{"formula": "gaseous Co(NO)", "case": "name: nitrosylcobalt", "xc": "binary-encounter-Bethe (BEB) theory on Hartree-Fock orbitals with an ωB97M-V threshold", "remark": "not checked against measurements; its ionization threshold is unsure; Hartree-Fock's electronic state may differ from DFT's; a ground state's spin is unsure; spin-contaminated; lacks the spin-orbit correction", "total EI cross section (10 eV) [Å²]": 0.333, "total EI cross section (12 eV) [Å²]": 0.755, "total EI cross section (15 eV) [Å²]": 1.41, "total EI cross section (20 eV) [Å²]": 2.44, "total EI cross section (30 eV) [Å²]": 4.08, "total EI cross section (50 eV) [Å²]": 5.55}